Simulation summary

Au2MnAl (No. 225); r2SCAN + spin-orbit coupling; orbital moments (spins along a, Au) 0.017 μB; orbital moments (spins along a, Mn) -0.012 μB
C30H22Cl2N2O4Pt (P-1); r2SCAN+rVV10; field gradient Vzz (N) 3.79 ×10²¹ V/m²; field gradient's asymmetry (N) 0.92; quadrupole coupling size (N) 1.87 MHz; highest NQR line (N) 1.83 MHz; field gradient Vzz (Cl) 20.5 ×10²¹ V/m²; field gradient's asymmetry (Cl) 0.10
Pd12AuB4 (No. 204); DFT (r2SCAN); nearest neighbours (Pd–B) 2.10 Å; nearest neighbours (Pd–Au) 2.85 Å
Ba4SrS5 (No. 71); r2SCAN+rVV10; bulk over shear modulus 1.71; longitudinal sound speed 4.50 km/s; transverse sound speed 2.58 km/s; mean sound speed 2.86 km/s; Debye temperature 270 K; minimum lattice thermal conductivity 0.54 W/(m K)
CsPbBrCl2 (P4/mbm); r2SCAN+rVV10; quadrupole coupling size (Cl) 15.5 MHz; highest NQR line (Cl) 7.78 MHz
RbRuF6 (No. 166); DFT (r2SCAN); distance to the next conduction band of its spin 0.01 eV; distance to the next valence band of its spin 0.00 eV
CaIrF6 (No. 12); DFT (r2SCAN); energy above hull 6 meV/atom; cohesive energy 4.45 eV/atom; density 4.33 g/cm³; formation energy with spin-orbit coupling -2.668 eV/atom; cohesive energy with spin-orbit coupling 4.39 eV/atom
CaAs2S4 (No. 1); r2SCAN+rVV10; electron density of states mass 0.97 m_e; effective density of conduction states at 300 K 2.4e+19 per cm³; distance to the next conduction band 0.41 eV; hole mass 1.5 m_e; hole density of states mass 4.5 m_e; effective density of valence states at 300 K 2.4e+20 per cm³
Rb3CuF5 (No. 127); hybrid DFT (HSE06); sizes of the largest moments within atomic spheres (Cu) 0.78 μB
AuAlS2 (No. 49); hybrid DFT (HSE06); computed band gap 2.1 eV
AgInSe2 (No. 166); DFT (r2SCAN); absorption of a small sphere in water (400 to 700 nm) 3.6 μm²/μm³; absorption of a small sphere in water (700 to 1350 nm) 0.85 μm²/μm³
MnGa2Se4 (P-42m); r2SCAN+rVV10; quadrupole coupling size (Ga) 2.74 MHz; highest NQR line (Ga) 1.45 MHz; field gradient Vzz (Se) -22.8 ×10²¹ V/m²; field gradient's asymmetry (Se) 0.60
TaCoPd2 (No. 38); DFT (r2SCAN); plasma frequency 1.95 eV; rms Fermi velocity 2.10 ×10⁵ m/s; resistivity times mean free path 30.9 ×10⁻¹⁶ Ω m²; lowest plasma frequency 1.54 eV; highest plasma frequency 2.35 eV; resistivity times mean free path along best axis 20.3 ×10⁻¹⁶ Ω m²
Y2GeRuO8 (No. 5); DFT (r2SCAN) (remark: elastically unstable); elastic constant (C46) 24.7 GPa
TaFeIrPt (No. 47), Ir-193 Mossbauer data; DFT (r2SCAN); isomer shift against Ir metal (Ir) 0.57 mm/s
C14H10N2O6V (P-1); r2SCAN+rVV10; effective density of valence states at 300 K 6.4e+20 per cm³; distance to the next valence band of its spin 0.00 eV; distance to the valence top of the other spin 1.10 eV